Simulation summary

DFT (r2SCAN) run on amorphous In-Ga-Zn-O (In:Ga:Zn = 3:1:2), In atom (bonded to 6 O; 3.41 Å from the defect) at an O vacancy (charge 0; the missing O was bonded to 3 In and 1 Zn; nearest metals Zn at 1.5 Å, In at 2.0 Å, In at 2.4 Å, In at 2.7 Å and In at 3.4 Å) (remark: not checked against measurements; a learned potential made the glass; includes a lasting rearrangement of the glass; with the core hole its sign may differ) finished: initial-state indium 1s core-electron binding energy minus its mean value in the film without defects = -0.17 eV, initial-state ΔBE(In 1s) vs. the same atom without the defect = -0.06 eV